Simulation summary

Formula; Symmetry; Theory; Mean bond length between the As site and its 6 nearest neighbours [Å]
Ta2Nb3As5; C2/m; r2SCAN; 2.709
Li3As2SbO6; C2/m; PBE; 2.246